Computed values

1. amorphous InGaZnO4, O vacancy with one H 2.7 Å away (charge 0; as H on metal; the missing O was bonded to 1 In, 1 Ga and 1 Zn; the metals nearest to the vacant site are In at 2.0 Å, Zn at 2.1 Å, Zn at 2.3 Å, Zn at 3.1 Å and In at 3.2 Å): LAK on r2SCAN geometries (remark: not checked against measurements; a learned potential made the glass; the structure isn't a minimum in HSE06; it may ionize in a larger cell; this form is never the stable one in HSE06) standard deviation of the whole ESR pattern from In, Ga and H hyperfine splittings 527.8 mT, standard deviation of the whole ESR pattern from In, Ga and H hyperfine splittings (without the nucleus that adds most) 32.3 mT, participation ratio of the spin (as a share of a cell of about 170 atoms) 0.043
2. amorphous In-Ga-Zn oxide (In:Ga:Zn = 10:1:1), O vacancy holding one H (charge 0; as H on metal; the missing O was bonded to 2 In and 1 Ga; nearest metals Ga at 2.1 Å, In at 2.4 Å, In at 2.8 Å, In at 3.2 Å and In at 3.5 Å): LAK on r2SCAN geometries (remark: not checked against measurements; a learned potential made the glass; it may ionize in a larger cell; this form is never the stable one in HSE06) standard deviation of the whole ESR pattern from In, Ga and H hyperfine splittings 668.1 mT, standard deviation of the whole ESR pattern from In, Ga and H hyperfine splittings (without the nucleus that adds most) 23.6 mT, participation ratio of the spin (as a share of a cell of about 180 atoms) 0.029
3. amorphous mixed oxide of indium, gallium and zinc in the atomic proportions 4:1:1, O vacancy with one H 4.0 Å away (charge 0; as H on metal; the missing O was bonded to 3 In and 1 Ga; the metals nearest to the vacant site are In at 1.8 Å, In at 1.9 Å, In at 2.5 Å, In at 3.3 Å and In at 3.4 Å): HSE06 on r2SCAN geometries (remark: not checked against measurements; a learned potential made the glass; it may ionize in a larger cell; this form is never the stable one in HSE06) standard deviation of the whole ESR pattern from In, Ga and H hyperfine splittings 258.3 mT, standard deviation of the whole ESR pattern from In, Ga and H hyperfine splittings (without the nucleus that adds most) 176.1 mT, participation ratio of the spin (as a share of a cell of about 170 atoms) 0.049
4. amorphous mixed oxide of indium, gallium and zinc in the atomic proportions 3:1:1, O vacancy with one H 2.2 Å away (charge 0; as H on metal; the missing O was bonded to 2 In and 1 Ga; the metals nearest to the vacant site are In at 1.7 Å, Ga at 1.9 Å, In at 2.9 Å, Zn at 3.2 Å and In at 3.4 Å): r2SCAN meta-GGA (remark: not checked against measurements; a learned potential made the glass; it may ionize in a larger cell; this form is never the stable one in HSE06) standard deviation of the whole ESR pattern from In, Ga and H hyperfine splittings 123.6 mT, standard deviation of the whole ESR pattern from In, Ga and H hyperfine splittings (without the nucleus that adds most) 52.3 mT, participation ratio of the spin (as a share of a cell of about 170 atoms) 0.061
5. amorphous mixed oxide of indium, gallium and zinc in the atomic proportions 1:3:6, O vacancy holding one H (charge 0; as H on metal; the missing O was bonded to 2 Ga and 2 Zn; nearest metals Ga at 1.8 Å, Ga at 2.1 Å, Zn at 2.5 Å, Zn at 2.9 Å and Zn at 2.9 Å): LAK on r2SCAN geometries (remark: not checked against measurements; a learned potential made the glass; this form is never the stable one in HSE06) standard deviation of the whole ESR pattern from In, Ga and H hyperfine splittings 73.7 mT, standard deviation of the whole ESR pattern from In, Ga and H hyperfine splittings (without the nucleus that adds most) 41.7 mT, participation ratio of the spin (as a share of a cell of about 150 atoms) 0.058
6. amorphous mixed oxide of indium, gallium and zinc in the atomic proportions 2:3:1, O vacancy holding one H (charge 0; as H on metal; the missing O was bonded to 2 In, 1 Ga and 1 Zn; nearest metals In at 2.0 Å, Zn at 2.2 Å, Ga at 2.4 Å, In at 2.9 Å and Ga at 3.5 Å): HSE06 on r2SCAN geometries (remark: not checked against measurements; a learned potential made the glass; it may ionize in a larger cell; this form is never the stable one in HSE06) standard deviation of the whole ESR pattern from In, Ga and H hyperfine splittings 104.9 mT, standard deviation of the whole ESR pattern from In, Ga and H hyperfine splittings (without the nucleus that adds most) 63.0 mT, participation ratio of the spin (as a share of a cell of about 170 atoms) 0.036
7. amorphous In-Ga-Zn oxide (In:Ga:Zn = 4:2:3), O vacancy with one H 2.8 Å away (charge 0; as H on metal; the missing O was bonded to 2 In and 1 Ga; the metals nearest to the vacant site are Ga at 1.8 Å, Ga at 2.3 Å, In at 2.4 Å, Zn at 2.5 Å and In at 2.9 Å): r2SCAN meta-GGA (remark: not checked against measurements; a learned potential made the glass; it may ionize in a larger cell; this form is never the stable one in HSE06) standard deviation of the whole ESR pattern from In, Ga and H hyperfine splittings 100.3 mT, standard deviation of the whole ESR pattern from In, Ga and H hyperfine splittings (without the nucleus that adds most) 19.1 mT, participation ratio of the spin (as a share of a cell of about 170 atoms) 0.031
8. a-Ga-Zn-O (cation ratio Ga:Zn = 5:1), interstitial H (charge 0; with a neutral H atom or a hole on O): r2SCAN meta-GGA (remark: not checked against measurements; a learned potential made the glass; such forms are almost never the stable ones) standard deviation of the whole ESR pattern from In, Ga and H hyperfine splittings (mean over 6 sites) 21.1 mT, standard deviation of the whole ESR pattern from In, Ga and H hyperfine splittings (lowest of 6 sites) 19.6 mT, standard deviation of the whole ESR pattern from In, Ga and H hyperfine splittings (highest of 6 sites) 22.5 mT, scatter (1σ) of the standard deviation of the whole ESR pattern from In, Ga and H hyperfine splittings (over 6 sites) 1.0 mT